First-principles data

Calculations on half-Heusler MnPdSb in F-43m, #216 with r2SCAN meta-GGA yield a volumetric mass density of 7.87 g/cm^3, an energy relative to competing phases of -70 meV/atom, a cohesive energy of 3.77 eV atom⁻¹ and a N(E_F) of 0.30 per eV per atom.